DFT results

## LaTbTe6, free-standing 2D crystal, -0.8% biaxial strain in its plane
r²SCAN results
net magnetic moment μ: 0.75 μB per atom

## orthorhombic Co2FeMn (Pmmm), on the lattice of FeCo2Pt
GGA-PBEsol results
net magnetic moment μ: 2.12 μB per atom

## cubic Co2Mo (Fd-3m), -0.75% uniaxial strain along [001]
DFT-LDA results
net magnetic moment μ: 0.00 μB per atom

## monoclinic manganese(II) bromide (C2/m), +3% shear strain between [010] and [001]
LDA (VWN) results
net magnetic moment μ: 0.00 μB per atom

## tetragonal Au3Ir3Mn2 (P-4m2)
GGA-PBEsol results
net magnetic moment μ: 0.93 μB per atom

## tetragonal AgCoCu3 (I4mm), -0.8% biaxial strain in the (001) plane
GGA-PBEsol results
net magnetic moment μ: 0.32 μB per atom

## orthorhombic CdHf2MnO6 (Pmc2_1)
PBE+U results
net magnetic moment μ: 0.00 μB per atom

## L12 FeNi3
r²SCAN+rVV10 results
net magnetic moment μ: 1.30 μB per atom
experimental value: saturation moment per atom = 1.2 μB (Cu3Au type, ordered, approximate)

## trigonal CsMo2O8V (P-3m1), at 4 GPa
r²SCAN results
net magnetic moment μ: 0.17 μB per atom

## Ba2FeNbO6 (P4/mmm), started as P4/mmm
r²SCAN results
remark: not the ground state
net magnetic moment μ: 0.48 μB per atom

## Ruddlesden–Popper bilayer strontium ruthenate (I4/mmm), -1.5% uniaxial strain along [110]
GGA-PBEsol results
remark: doubtful
net magnetic moment μ: 0.15 μB per atom

## rhombohedral NiPt (R-3m), on the lattice of NiCu
GGA-PBEsol results
net magnetic moment μ: 0.38 μB per atom
experimental value: unstrained NiPt (disordered, Fm-3m): saturation moment per atom = 0.25 μB (disordered, vibrating sample magnetometer)

## Na3Li2CoF8 (R-3m)
PBE+U results
net magnetic moment μ: 0.29 μB per atom

## tetragonal NbO4Ti (I-4m2), +1.12% shear strain between [100] and [001]
GGA-PBE results
net magnetic moment μ: 0.10 μB per atom

## cubic O3PbRu (Pm-3m), at 2.5 GPa
RPBE results
net magnetic moment μ: 0.35 μB per atom

## rhombohedral FeLaS3 (R3m), at 6 GPa
GGA-PBE results
net magnetic moment μ: 0.00 μB per atom